Rb16K16NaO8Cl15 in P2 by r²SCAN+rVV10 => density 2.58 g/cm³, energy above competing phases 43 meV/atom, cohesive energy 2.98 eV/atom
Ba2BiAlO6 in P-3m1, #164 by r2SCAN meta-GGA => density 7.24 g/cm³, energy above competing phases 32 meV/atom, cohesive energy 5.14 eV/atom